Computed values

Calculations on Ruddlesden-Popper-type Ba4Ti3O10 (relaxed to zero stress) with HSE06 on r2SCAN+rVV10 geometries (remark: not checked against measurements) yield an energy relative to 3 perovskite BaTiO3 + 1 rock-salt BaO of -404.0 meV per formula unit.